Computed values

With HISS, we obtain for the (11-20) face of beryllium zinc selenide BeZn₃Se₄ [R3m] (3.9 Å thick film) a computed energy gap of 4.13 eV.

Calculations on the (1 1 0) face of Ta₂NbMo₃ intermetallic [P4/mmm] (9.0 Å thick film) with HISS yield a work function φ of 4.75 eV.

With r2SCAN, we obtain for Al substituting for Ga in Zr5Ga3 [P63/mcm] (8.33% Al) an average DOS within approximately ±0.4 eV of the Fermi level of 0.877 states/eV per atom.

Calculations on a sheet of BeTlSbCl6 [P3] (1 layer) with HSE06 yield a computed minimum direct band gap of 4.085 eV.

Calculations on a neutral Si vacancy defect (VSi) (site 1 of 5) in CGe₁₀Si₅ [P1] (relative to the pure elements, supercell of 32 atoms) with r2SCAN yield an E_f of 2.60 eV.

With N12, we obtain for the (101) surface of La2Hf2O5Se2 [I4/mmm] (4.0 Å film) a CBM depth below vacuum of 2.48 eV.

With r²SCAN+D3(BJ), we obtain for a neutral Zr-on-At antisite defect (Zr(At)) in At₆VZr [P-31m] (24-atom supercell) a computed largest gap near E_F of 0.299 eV and a computed highest occupied to lowest unoccupied eigenvalue gap of 0.299 eV.

Calculations on neutral O in an interstitial position (Oᵢ) in Au₂Ag intermetallic [I4/mmm] (27-atom supercell) with optPBE-vdW (remark: doubtful) yield an average DOS within approximately ±0.4 eV of the Fermi level of 0.242 states/eV per atom.

Calculations on the (100) surface of LaIr2In2 [I4/mmm] (8.6 Å film) with vdW-DF-cx yield an average DOS within approximately ±0.2 eV of the Fermi level of 0.659 states/eV per atom.

Calculations on the (010) surface of NiTi [Pnma] (8.1 Å film) with HSE06 yield a computed energy gap of 0.00 eV. In experiments on bulk NiTi (austenite, Pm-3m), the band gap is 0 eV (metallic, no gap).

With SevenNet-l3i5 (machine-learned potential), we obtain for Y substituting for La in LaAuS2 [Pbcm] (1 in 8) a ΔE_sub of 0.61 eV.

Calculations on the (1 0 0) face of TiIn intermetallic [Pmma] (9.7 Å thick film) with LDA (remark: doubtful: it includes the strain energy of another functional's geometry) yield a surface formation energy of 1.41 J/m2.

Calculations on a neutral Cl vacancy defect (VCl) (site 1 of 2) in lithium silver lead chloride LiAgPb₂Cl₆ [R3] (relative to the pure elements, supercell of 40 atoms) with PBEsol yield an E_f of 3.03 eV.

With r²SCAN+rVV10, we obtain for the (0 1 0) AlAs₃BGa surface [Cm] (7.5 Å thick film) a computed minimum direct band gap of 0.866 eV.

Calculations on Mo substituting for Ti (MoTi) in Mg₂TiGa intermetallic [P4/mmm] (substitution level 1/8) with rMS-RPBEl yield an average DOS within approximately ±0.4 eV of the Fermi level of 0.517 states/eV per atom.

With PBEsol, we obtain for Zn substituting for Cd (ZnCd) in AlCdSbTe [R3m] (substitution level 1/7) a ΔE_sub of -0.05 eV.